[r²SCAN+rVV10] pristine tungsten (110) substrate, Cl atom (bonded to 3 W of the surface; one of 2 alike) of the adsorbed product of the step TiCl3* → TiCl2* + Cl* (earlier: TiCl4 dissociates at its bond to Cl), at a coverage of 0.88/nm² (remark: the product may have lower forms): shortest bond length Cl-W (to the surface) = 2.48 Å, longest bond length Cl-W (to the surface) = 2.60 Å, height above the adsorbate-free surface's top heavy atom = 1.9 Å